Simulation summary

With vdW-DF-cx, we obtain for a Ni-for-Co substitution in GaCoFeHf (space group F-43m, cubic) (1 of 8 replaced) an electronic DOS in a window of about ±0.4 eV centered on the Fermi energy of 0.560 states/eV per atom.
Experiment gives MnCo2Sn (Fm-3m) an ordered moment of 3.6 μB (L2_1, for Mn). Calculations on MnCo2Sn (space group Fm-3m) with DFT-LDA yield an electronic DOS in a window of about ±0.4 eV centered on the Fermi energy of 0.524 states/eV per atom, a spin polarization around the Fermi energy of 27.53 % and a maximum spin magnetic moment on a single atom of 3.029 μB.
With DFT (PBEsol), we obtain for neutral La on the Ba site in La3MgBa3Se8 (space group R-3m, rhombohedral) (calculated in a cell of 30 atoms) an electronic DOS in a window of about ±0.4 eV centered on the Fermi energy of 0.270 states/eV per atom.
Calculations on RhPt3Sb8 (space group R-3) with r2SCAN meta-GGA (remark: doubtful) yield an electronic DOS in a window of about ±0.4 eV centered on the Fermi energy of 0.370 states/eV per atom.
With DFT-LDA, we obtain for Nb substituting for W (site 5 of 5) in W5MoN6 (space group P3m1) (1 in 20) an electronic DOS in a window of about ±0.4 eV centered on the Fermi energy of 0.666 states/eV per atom.
Calculations on a neutral Pt vacancy (site 2 of 3) in Sn3ZnPt4Ca2 (space group P-4m2, tetragonal) (calculated in a cell of 30 atoms) with HSE06 hybrid DFT yield an electronic DOS in a window of about ±0.4 eV centered on the Fermi energy of 0.384 states/eV per atom.
With r2SCAN+rVV10, we obtain for a neutral Sr vacancy in SrCo2Ga3 (space group Cmcm) (24-atom cell) an electronic DOS in a window of about ±0.4 eV centered on the Fermi energy of 0.667 states/eV per atom.
Calculations on a Ca-for-Ta substitution (site 2 of 2) in 6R-TaSe2 (1 of 8 replaced) with HISS yield an electronic DOS in a window of about ±0.4 eV centered on the Fermi energy of 0.321 states/eV per atom.
With DFT-LDA, we obtain for a W-for-Ti substitution in γ′-Co3Ti (1 of 8 replaced) an electronic DOS in a window of about ±0.4 eV centered on the Fermi energy of 1.329 states/eV per atom and a maximum spin magnetic moment on a single atom of 0.000 μB.
Calculations on a Pd-for-Rh substitution in Rh4Mg8Ca (space group I4/mmm, tetragonal) (25% Pd substitution) with OFR2 (remark: doubtful: the average over energy may be far from the value at the Fermi level itself, and can even change the other way) yield an electronic DOS in a window of about ±0.4 eV centered on the Fermi energy of 0.465 states/eV per atom.
Calculations on Si substituting for Ga in Ti6Ga2C (space group Fm-3m) (1 in 8) with r2SCAN meta-GGA yield an electronic DOS in a window of about ±0.4 eV centered on the Fermi energy of 0.911 states/eV per atom, a spin polarization around the Fermi energy of -8.45 % and a maximum spin magnetic moment on a single atom of 0.302 μB.
Calculations on neutral Mo on the Al site (site 4 of 4) in Al4Ag2MoNb (space group Pmm2, orthorhombic) (calculated in a cell of 32 atoms) with mBEEF yield an electronic DOS in a window of about ±0.4 eV centered on the Fermi energy of 0.601 states/eV per atom.
Calculations on a Zr-for-Y substitution in Al6Y (space group P4/nbm, tetragonal) (1 of 4 replaced) with WC yield an electronic DOS in a window of about ±0.4 eV centered on the Fermi energy of 0.331 states/eV per atom.
With r2SCAN meta-GGA, we obtain for RhNbSi (space group Pnma, orthorhombic) an electronic DOS in a window of about ±0.4 eV centered on the Fermi energy of 0.371 states/eV per atom.
With HSE06 hybrid DFT, we obtain for neutral Bi on the Sc site (site 3 of 3) in BiSc4Se3 (space group Pmmm, orthorhombic) (calculated in a cell of 32 atoms) an electronic DOS in a window of about ±0.4 eV centered on the Fermi energy of 0.440 states/eV per atom.
With HSE06 hybrid DFT, we obtain for a Ga-for-Al substitution in AlFeMnMoV (space group R3m, rhombohedral) (1 of 7 replaced) an electronic DOS in a window of about ±0.4 eV centered on the Fermi energy of 0.364 states/eV per atom.
Calculations on Co8Nb3Ta (space group P3m1, trigonal) with MS-PBEl yield an electronic DOS in a window of about ±0.4 eV centered on the Fermi energy of 1.342 states/eV per atom, a spin polarization around the Fermi energy of -11.40 % and a maximum spin magnetic moment on a single atom of 1.556 μB.
Calculations on an Au-for-Pd substitution in B2 CuPd (1 of 16 replaced) with HSE06 hybrid DFT (remark: doubtful) yield an electronic DOS in a window of about ±0.4 eV centered on the Fermi energy of 0.243 states/eV per atom.
With DFT (PBEsol), we obtain for a neutral Pt vacancy (next to 10 Cu and 2 Pt) in Cu5Pt3 (space group Cmmm, orthorhombic) (calculated in a cell of 32 atoms) an electronic DOS in a window of about ±0.4 eV centered on the Fermi energy of 0.681 states/eV per atom.
With OFR2, we obtain for a neutral Sr vacancy in SrZn2GeSi (space group I4mm) (25-atom cell) an electronic DOS in a window of about ±0.4 eV centered on the Fermi energy of 0.219 states/eV per atom.
Calculations on neutral Ir on the Al site in Al3IrTa2 (space group P63/mmc, hexagonal) (calculated in a cell of 36 atoms) with r2SCAN meta-GGA yield an electronic DOS in a window of about ±0.4 eV centered on the Fermi energy of 0.529 states/eV per atom.
Calculations on an Ag-for-Pd substitution (site 2 of 5) in Bi3AuPd12 (space group P4/mmm, tetragonal) (1 of 24 replaced) with r2SCAN meta-GGA yield an electronic DOS in a window of about ±0.4 eV centered on the Fermi energy of 0.491 states/eV per atom.
Calculations on a neutral Hf vacancy (site 4 of 5) in SnAl3Hf12 (space group P4/mmm, tetragonal) (calculated in a cell of 32 atoms) with r2SCAN+SOC yield an electronic DOS in a window of about ±0.4 eV centered on the Fermi energy of 0.857 states/eV per atom.
Calculations on Ir7CdV8 (space group C2/m, monoclinic) (distant dopant pair) with r2SCAN meta-GGA yield an electronic DOS in a window of about ±0.4 eV centered on the Fermi energy of 0.860 states/eV per atom.